Simulation summary

r2SCAN+rVV10 gives Bi$_{2}$MnHfS$_{6}$ (Pbcn) a largest atom-resolved magnetic moment of 4.23 Bohr magnetons, a saturation magnetization of 0.00 T and an energy of the lowest non-ferromagnetic order relative to the ferromagnetic state of -12 meV per magnetic atom.
r²SCAN gives Zr3Ti2Mn3 (P6/mmm) a largest atom-resolved magnetic moment of 3.13 Bohr magnetons, a saturation magnetization of 0.07 T, an abs((N_↑ − N_↓)/(N_↑ + N_↓)) at E$_{F}$ of 5 % and an energy of the lowest non-ferromagnetic order relative to the ferromagnetic state of -137 meV per magnetic atom.
r²SCAN gives YMn2GeC (Cmcm) a largest atom-resolved magnetic moment of 2.50 Bohr magnetons, a saturation magnetization of 0.00 T, an abs((N_↑ − N_↓)/(N_↑ + N_↓)) at E$_{F}$ of 0.00 % and an energy of the lowest non-ferromagnetic order relative to the ferromagnetic state of -86 meV per magnetic atom.
r²SCAN predicts that MoCoPt$_{2}$ (I4/mmm) has a largest atom-resolved magnetic moment of 1.87 Bohr magnetons, a saturation magnetization of 0.09 T, an abs((N_↑ − N_↓)/(N_↑ + N_↓)) at E$_{F}$ of 2 % and an energy of the lowest non-ferromagnetic order relative to the ferromagnetic state of -11 meV per magnetic atom.
r²SCAN predicts that Fe$_{3}$Cu$_{5}$ (P2$_{1}$/m) has a largest atom-resolved magnetic moment of 2.85 Bohr magnetons, a saturation magnetization of 1.01 T, an abs((N_↑ − N_↓)/(N_↑ + N_↓)) at E$_{F}$ of 41 % and an energy of the lowest non-ferromagnetic order relative to the ferromagnetic state of 32 meV per magnetic atom.
In the lab, NiMnO3 (R-3) shows an ordered moment of 2.2 μB (for Mn, neutron diffraction). In the lab, NiMnO3 (ilmenite, R-3) shows a saturation magnetisation of 0.126 T (298 K). r2SCAN+U gives NiMnO3 (Pnnm) a largest atom-resolved magnetic moment of 2.69 Bohr magnetons, a saturation magnetization of 0.00 T and an energy of the lowest non-ferromagnetic order relative to the ferromagnetic state of -51 meV per magnetic atom.
r²SCAN gives MnPd5As (P4/mmm) a largest atom-resolved magnetic moment of 4.26 Bohr magnetons, a saturation magnetization of 0.49 T, an abs((N_↑ − N_↓)/(N_↑ + N_↓)) at E$_{F}$ of 35 % and an energy of the lowest non-ferromagnetic order relative to the ferromagnetic state of 23 meV per magnetic atom.
GGA-PBEsol predicts that CoNiCu (P$\bar{3}$m1) (remark: the magnetic order is undecided) has a largest atom-resolved magnetic moment of 1.67 Bohr magnetons, a saturation magnetization of 0.78 T, an abs((N_↑ − N_↓)/(N_↑ + N_↓)) at E$_{F}$ of 61 % and an energy of the lowest non-ferromagnetic order relative to the ferromagnetic state of 1 meV per magnetic atom.
r²SCAN gives Mn$_{3}$TiN$_{3}$ (P4/mmm) (remark: the magnetic order is undecided) a largest atom-resolved magnetic moment of 3.44 Bohr magnetons, a saturation magnetization of 0.00 T, an abs((N_↑ − N_↓)/(N_↑ + N_↓)) at E$_{F}$ of 0.00 % and an energy of the lowest non-ferromagnetic order relative to the ferromagnetic state of -175.6 meV per magnetic atom.
r²SCAN predicts that Fe2HfO5 (Cmcm) has a largest atom-resolved magnetic moment of 3.78 Bohr magnetons, a saturation magnetization of 0.00 T and an energy of the lowest non-ferromagnetic order relative to the ferromagnetic state of -148 meV per magnetic atom.
r²SCAN gives Ca$_{2}$RuO$_{5}$ (C2/c) (remark: the magnetic order is undecided) a largest atom-resolved magnetic moment of 0.98 Bohr magnetons, a saturation magnetization of 0.23 T, an abs((N_↑ − N_↓)/(N_↑ + N_↓)) at E$_{F}$ of 100 % and an energy of the lowest non-ferromagnetic order relative to the ferromagnetic state of 3 meV per magnetic atom.
r2SCAN+rVV10 predicts that FeBSe$_{3}$ (C2/m) has a largest atom-resolved magnetic moment of 2.11 Bohr magnetons, a saturation magnetization of 0.00 T and an energy of the lowest non-ferromagnetic order relative to the ferromagnetic state of -37 meV per magnetic atom.
r2SCAN+rVV10 gives NiAs-type CoS a largest atom-resolved magnetic moment of 1.27 Bohr magnetons, a saturation magnetization of 0.00 T, an abs((N_↑ − N_↓)/(N_↑ + N_↓)) at E$_{F}$ of 0.00 % and an energy of the lowest non-ferromagnetic order relative to the ferromagnetic state of -34 meV per magnetic atom.
r²SCAN predicts that Fe$_{2}$WO$_{6}$ (R3m) has a largest atom-resolved magnetic moment of 3.69 Bohr magnetons, a saturation magnetization of 0.00 T and an energy of the lowest non-ferromagnetic order relative to the ferromagnetic state of -277 meV per magnetic atom.
r²SCAN gives Mo$_{2}$CrNi$_{3}$Si$_{3}$ (Pnma) a largest atom-resolved magnetic moment of 3.01 Bohr magnetons, a saturation magnetization of 0.00 T, an abs((N_↑ − N_↓)/(N_↑ + N_↓)) at E$_{F}$ of 0.00 % and an energy of the lowest non-ferromagnetic order relative to the ferromagnetic state of -136 meV per magnetic atom.
r2SCAN+rVV10 predicts that RuWO$_{6}$ (P$\bar{1}$) (remark: the magnetic order is undecided) has a largest atom-resolved magnetic moment of 0.09 Bohr magnetons, a saturation magnetization of 0.00 T, an abs((N_↑ − N_↓)/(N_↑ + N_↓)) at E$_{F}$ of 70 % and an energy of the lowest non-ferromagnetic order relative to the ferromagnetic state of 3 meV per magnetic atom.
r²SCAN predicts that MnInAl$_{2}$ (P4/nmm) (remark: the magnetic order is undecided) has a largest atom-resolved magnetic moment of 3.13 Bohr magnetons, an abs((N_↑ − N_↓)/(N_↑ + N_↓)) at E$_{F}$ of 4 % and an energy of the lowest non-ferromagnetic order relative to the ferromagnetic state of -18 meV per magnetic atom.
r2SCAN+U predicts that HfTi$_{3}$O$_{5}$ (Cm) has a largest atom-resolved magnetic moment of 0.89 Bohr magnetons and a saturation magnetization of 0.05 T.
r²SCAN predicts that Cs$_{4}$BiB$_{3}$N$_{6}$ (Im$\bar{3}$m) (remark: the magnetic order is undecided) has a largest atom-resolved magnetic moment of 0.18 Bohr magnetons, a saturation magnetization of 0.08 T, an abs((N_↑ − N_↓)/(N_↑ + N_↓)) at E$_{F}$ of 100 % and an energy of the lowest non-ferromagnetic order relative to the ferromagnetic state of 1 meV per magnetic atom.
r²SCAN predicts that MgVO$_{2}$ (I4$_{1}$/amd) has a largest atom-resolved magnetic moment of 2.12 Bohr magnetons, a saturation magnetization of 0.00 T and an energy of the lowest non-ferromagnetic order relative to the ferromagnetic state of -292 meV per magnetic atom.
Measurements on MnScO3 (hexagonal YMnO3 type, P63cm) find an ordered moment of 4 μB (for Mn, approximate, neutron diffraction). r2SCAN+U predicts that MnScO$_{3}$ (Cc) has a largest atom-resolved magnetic moment of 3.36 Bohr magnetons, a saturation magnetization of 0.85 T and an energy of the lowest non-ferromagnetic order relative to the ferromagnetic state of 8.2 meV per magnetic atom.
r2SCAN+U gives NiTiSiO$_{5}$ (P$\bar{1}$) a largest atom-resolved magnetic moment of 1.69 Bohr magnetons, a saturation magnetization of 0.00 T and an energy of the lowest non-ferromagnetic order relative to the ferromagnetic state of -1 meV per magnetic atom.
r2SCAN+U predicts that TiVO$_{4}$ (P2/m) (remark: the magnetic order is undecided) has a largest atom-resolved magnetic moment of 0.78 Bohr magnetons and a saturation magnetization of 0.17 T.
r²SCAN predicts that MnRu2Ga2Ge (P4mm) has a largest atom-resolved magnetic moment of 3.57 Bohr magnetons, a saturation magnetization of 0.00 T, an abs((N_↑ − N_↓)/(N_↑ + N_↓)) at E$_{F}$ of 0.00 % and an energy of the lowest non-ferromagnetic order relative to the ferromagnetic state of -90 meV per magnetic atom.
r²SCAN gives Ca$_{2}$MnRuO$_{6}$ (P2$_{1}$/c) a largest atom-resolved magnetic moment of 2.83 Bohr magnetons, a saturation magnetization of 0.11 T, an abs((N_↑ − N_↓)/(N_↑ + N_↓)) at E$_{F}$ of 100 % and an energy of the lowest non-ferromagnetic order relative to the ferromagnetic state of -77 meV per magnetic atom.
r2SCAN+rVV10 predicts that CrVSbTe3 (Pmn21) (remark: the magnetic order is undecided) has a largest atom-resolved magnetic moment of 3.20 Bohr magnetons, a saturation magnetization of 0.45 T, an abs((N_↑ − N_↓)/(N_↑ + N_↓)) at E$_{F}$ of 23 % and an energy of the lowest non-ferromagnetic order relative to the ferromagnetic state of 2 meV per magnetic atom.
r2SCAN+U gives RuV$_{2}$O$_{5}$ (P$\bar{1}$) a largest atom-resolved magnetic moment of 1.30 Bohr magnetons, a saturation magnetization of 0.29 T and an energy of the lowest non-ferromagnetic order relative to the ferromagnetic state of 16 meV per magnetic atom.
r2SCAN+rVV10 gives Fe$_{3}$Co$_{2}$Rh (P4/mmm) a largest atom-resolved magnetic moment of 3.24 Bohr magnetons, a saturation magnetization of 2.27 T, an abs((N_↑ − N_↓)/(N_↑ + N_↓)) at E$_{F}$ of 51 % and an energy of the lowest non-ferromagnetic order relative to the ferromagnetic state of 42 meV per magnetic atom.
HSE gives MnAlZrO$_{5}$ (P2$_{1}$/c) a largest atom-resolved magnetic moment of 3.25 Bohr magnetons, a saturation magnetization of 0.00 T and an energy of the lowest non-ferromagnetic order relative to the ferromagnetic state of -35 meV per magnetic atom.
HSE gives LaTcO2N (Pna21) a largest atom-resolved magnetic moment of 1.23 Bohr magnetons and a saturation magnetization of 0.00 T.
r2SCAN+U predicts that Sc2Ti3IrO12 (P2/c) has a largest atom-resolved magnetic moment of 1.02 Bohr magnetons, a saturation magnetization of 0.00 T and an energy of the lowest non-ferromagnetic order relative to the ferromagnetic state of -110 meV per magnetic atom.
r²SCAN gives AlOsO$_{4}$ (P$\bar{1}$) a largest atom-resolved magnetic moment of 0.89 Bohr magnetons and a saturation magnetization of 0.00 T.